## Ni$_{2}$Sn$_{2}$Zn$_{3}$ (P6$_{3}$/mmc), point defect $\mathrm{Va_{Ni}}^{0}$ (8-fold site), vs. pure elements, 42 atoms/cell
r2SCAN+rVV10 results
remark: doubtful: it includes the strain energy of another functional's geometry
defect formation energy: 1.40 eV